Q: What does r2SCAN give for La2Ir [P42/mnm]?
A: The bare Drude plasma energy is 2.82 eV, the unscreened plasma energy (minimum over polarisation directions) is 2.54 eV, the lowest plasmon energy is 10.72 eV, the −Re(ε)/Im(ε) at a wavelength of 633 nm is 0.58, the solar energy absorption of an opaque layer is 47 % and the visible transmittance T_vis at a film thickness of 10 nm is 45 %.

Task: estimate the r2SCAN result for Al9Ni2Mg [I41/amd].
Answer: bare Drude plasma energy 3.80 eV, unscreened plasma energy (minimum over polarisation directions) 3.63 eV, lowest plasmon energy 16.15 eV, −Re(ε)/Im(ε) at a wavelength of 633 nm 0.54, solar energy absorption of an opaque layer 27 % and visible transmittance T_vis at a film thickness of 10 nm 13 %

Q: What does r2SCAN give for Ag5Y6Ge [Cmmm]?
A: The DOS at E_F is 0.60 per eV per atom.

Q: What does r2SCAN give for Au2Pd3Ti2 [C2/m]?
A: The DOS at E_F is 0.65 per eV per atom.